Simulation summary

The (010) surface of Zr2NbCN2 (Imm2) (film thickness 4.5 Å) was studied in DFT-PBEsol, where its work function equals 2.77 eV.